r2SCAN predicts that C on N's site with added H near the interface of Si3N4 on the polar faces of GaN (3.9 Å inside GaN from interface 1, Si3N4/GaN on the (0001) Ga face) (remark: one site in one model; not checked against measurements) has an energy change upon passivation, with atoms supplied by or released as H2 molecules and the Fermi energy at the center of the GaN bandgap (negative when exothermic) of -0.20 eV.

HSE06 predicts that V_Si decorated with H near the a-SiO2/a-InGaZnO4 interface (at a depth of 1.8 Å in amorphous SiO2 from interface 1) (remark: one site in one model; includes a wider rearrangement of the stack; not checked against measurements) has a passivation reaction energy referenced to H2 molecules, with the Fermi level at mid-gap of amorphous InGaZnO4 (negative = exothermic) of -3.10 eV.